Compound & Symmetry & Method & E_f [eV atom⁻¹] \\
\hline
CsInNb2O7 & P4/mmm & r2SCAN & -2.38 \\